Compound	Symmetry	Case	Method	Result
ScInN2	P4/mmm	-0.75% uniaxial strain along [001]	DFT (PBEsol)	a-axis length 3.220 Å; c-axis length 4.566 Å; density 6.586 g/cm3; mean distance to the closest neighbouring atom 2.277 Å; shortest In nearest-neighbour distance 2.277 Å; d_max from In to its first coordination shell 2.283 Å
TaNbTe4	P-6m2	-	rev-vdW-DF2	a-axis length 3.662 Å; c-axis length 13.88 Å; density 8.075 g/cm3; mean distance to the closest neighbouring atom 2.805 Å; shortest Ta nearest-neighbour distance 2.804 Å; d_max from Ta to its first coordination shell 2.804 Å
Sr2TiGeO6	Fm-3m	at 5 GPa	DFT (PBEsol)	a-axis length 7.632 Å; density 5.853 g/cm3; mean distance to the closest neighbouring atom 2.051 Å; mean distance between the titanium site and the 6 closest atoms 1.934 Å
Ta4MoWCo2	P4/mmm	+1.5% (110) biaxial strain	DFT (PBE)	a-axis length 4.477 Å; c-axis length 6.421 Å; density 14.48 g/cm3; mean distance to the closest neighbouring atom 2.753 Å; shortest Mo nearest-neighbour distance 2.752 Å; d_max from Mo to its first coordination shell 2.752 Å